First-principles data

Crystal, Case, Theory, Remark, "ΔE_seg (reference: same defect in bulk TiSi₂, negative = segregation favored) [eV]"
diffusion of the pair of substitutional Mn and a vacancy on Ti sites along the (131) twin boundary in C54 TiSi2, conventional cell with a the shortest and c the longest edge, DFT (PBEsol), not checked against measurements, -1.23
diffusion of the interstitial C along the coincidence interface of C54 TiSi2(001) with two sheets of graphene, "matched at 1:4 surface cells, rotated by 0.1°, graphene strained by -2.8% and -3.4%, with a the shortest axis and c the longest", rev-vdW-DF2, the same calculation in r2SCAN missed its lab check; an idealized interface; some host atoms leave their sites in the lowest form, -1.42